Calculated properties

r2SCAN+rVV10 gives TmAlS3 (Ama2, orthorhombic) (remark: 4f levels left out) an energy above hull of 36 meV/atom and a density of 3.94 g/cm³. r2SCAN+rVV10 shifted to the HSE06 gap gives C14H14Cl2HgN2O (P-1, triclinic) a computed onset above band gap of 0.06 eV, an onset of direct absorption at 10 per μm of 2.92 eV, a direct absorption at 589 nm of 0.00 per μm and an efficiency of an ideal solar cell 0.5 μm thick by direct absorption of 6.3 %. DFT-r2SCAN predicts that PaZrN3 (C2/m, monoclinic) has a hole mass (along b) of 0.97 m_e, a hole mass (normal to the bc plane) of 2.2 m_e and a hole mass (along c) of 7.9 m_e. r2SCAN + spin-orbit coupling predicts that PdGeO4 (C2/m, monoclinic) has a valence spin splitting of 0.00 meV, a valence spin splitting coefficient α of 0.00 eV Å, a conduction spin splitting of 0.00 meV and a conduction spin splitting coefficient α of 0.00 eV Å.